Q: What does r2SCAN-D4//PBE0-D3(BJ) give for gaseous ReCl (remark: a ground state's spin is unsure)?
A: The energy of the septet relative to the quintet is -30.8 kJ/mol.